Simulation summary

With transition-state theory on r²SCAN+rVV10, we obtain for the reaction Si-H* + HfCp2Me2 → Si-Hf(C5H5)2Me* + CH4 (HfCp2Me2 = bis(cyclopentadienyl)dimethylhafnium) on Si(100)-2×1:H, with a single H on every dimer atom (1.18 nm² periodic slab, gas held at 10 Pa) (remark: not checked against measurements) a Arrhenius activation energy of desorption of the gaseous product (250 °C) of 0.07 eV, a log10 of the prefactor of desorption of the gaseous product in s⁻¹ (250 °C) of 12.6 and a log10 of the rate constant of desorption of the gaseous product in s⁻¹ (250 °C) of 11.9.